Calculated properties

ClH₃Si₅ [P3] / HSE06+D3 / net magnetic moment μ: 0.0 μB/atom
LaTe₃ [Cmcm] / r²SCAN+rVV10 / net magnetic moment μ: 0.0 μB/atom
K2NiF6 [Fm-3m] / r²SCAN+U / net magnetic moment μ: 0.0 μB/atom
Li2LuAlC2 [P3m1] / r²SCAN+rVV10 / net magnetic moment μ: 0.0 μB/atom
InLaS₂ [R3̄m] / optB86b-vdW / net magnetic moment μ: 0.0 μB/atom
Cl₃Rb [I4/mcm] / r²SCAN+rVV10 / net magnetic moment μ: 0.0 μB/atom
Hg₂O₇S₂ [C2/c] / r²SCAN+rVV10 / net magnetic moment μ: 0.0 μB/atom
K2NaCl3 [P-3m1] / r²SCAN+rVV10 / net magnetic moment μ: 0.0 μB/atom
Ca₅Zn₃ [I4/mcm] / r²SCAN+rVV10 / net magnetic moment μ: 0.0 μB/atom
Sc2AuGe [Fm-3m] / GGA-PBE / net magnetic moment μ: 0.1 μB/atom
Sc2CS [R-3m] / r²SCAN / net magnetic moment μ: 0.0 μB/atom
Ca₂H₂In₂Yb [I4/mmm] / r²SCAN / net magnetic moment μ: 0.0 μB/atom